r2SCAN+rVV10 gives bis(cyclopentadienyl)dihydridomolybdenum adsorbed on a full inhibitor layer of acetylacetone (enol) (bound by Hacac → C5H7O2* + ½ H2; 3.4 per nm²) on clean TiN(100) surface (slab cell with a surface area of 1.78 nm²) (remark: not checked against measurements) a molecular adsorption energy, E(surface + molecule) − E(surface) − E(molecule) of -0.56 eV.

ωB97M-V//r2SCAN+rVV10 predicts that benzaldehyde adsorbed on amorphous HfO2 with 6.7 OH per 100 Å² of surface (slab cell with a surface area of 1.19 nm²) (remark: not checked against measurements; one patch of a glass that a learned potential made) has a molecular adsorption energy, E(surface + molecule) − E(surface) − E(molecule) of -1.48 eV.

optB88-vdW//r2SCAN+rVV10 predicts that MoCl5 adsorbed on a full inhibitor layer of 1,2,4-triazole (bound by triazole → C2H3N3*; 2.6 per nm²), less one molecule per cell, on bare Mo(110) (1.54 nm² cell) (remark: not checked against measurements) has a molecular adsorption energy, E(surface + molecule) − E(surface) − E(molecule) of -6.50 eV.

r2SCAN+rVV10 predicts that methoxytrimethylsilane adsorbed on clean (110) surface of tungsten (slab cell with a surface area of 1.13 nm²) has a molecular adsorption energy, E(surface + molecule) − E(surface) − E(molecule) of -1.06 eV.

rev-vdW-DF2//r2SCAN+rVV10 predicts that methoxo(methyl)bis(methylcyclopentadienyl)hafnium adsorbed on a full inhibitor layer of (dimethylamino)trimethylsilane (bound by SiMe3(NMe2) → SiC5H14N* + ½ H2; 1.9 per nm²) on bare Ru(0001) (1.57 nm² cell) (remark: not checked against measurements) has a molecular adsorption energy, E(surface + molecule) − E(surface) − E(molecule) of -0.57 eV.

optB88-vdW//r2SCAN+rVV10 gives butanethiol adsorbed on model of the native oxide film on cobalt, wurtzite CoO(0001) with bridging OH at a surface density of 5.7 nm⁻² (slab cell with a surface area of 1.40 nm²) (remark: not checked against measurements; includes a rearrangement of the surface; this method nearly closes the oxide's gap) a molecular adsorption energy, E(surface + molecule) − E(surface) − E(molecule) of -1.26 eV.

r2SCAN+rVV10 predicts that tricarbonyl(trimethylenemethane)ruthenium adsorbed on a full inhibitor layer of aniline (bound by aniline → C6H6N* + H*; 2.7 per nm²) on bare (010) surface plane of NiSi (Pnma indexing, shortest cell edge along b) (slab cell with a surface area of 1.13 nm²) (remark: not checked against measurements; the slab has a lower form) has a molecular adsorption energy, E(surface + molecule) − E(surface) − E(molecule) of -0.80 eV.

HSE06-D3(BJ)//r2SCAN+rVV10 predicts that MoO2Cl2 adsorbed on a full inhibitor layer of butylphosphonic acid (bound by BuPO3H2 + OH* → PC4H10O3* + H2O; 3.4 per nm²) on amorphous SiO2 with 4.1 OH per nm² (1.45 nm² cell) (remark: not checked against measurements; includes a rearrangement of the surface; one patch of a glass that a learned potential made; the slab has a lower form) has a molecular adsorption energy, E(surface + molecule) − E(surface) − E(molecule) of -0.84 eV.